## MnCrTa₂ (P4/mmm, No. 123)
SevenNet-0 (machine-learned potential) results
remark: without LO-TO splitting
highest phonon wavenumber at q = 0 (without LO–TO splitting): 217 cm⁻¹

## Ru₂Mo₃Cr (R3̄m, No. 166), under biaxial strain of +2.4% in the (112̄0) plane, other dimensions fixed
HSE06 results
remark: without LO-TO splitting
highest phonon wavenumber at q = 0 (without LO–TO splitting): 361 cm⁻¹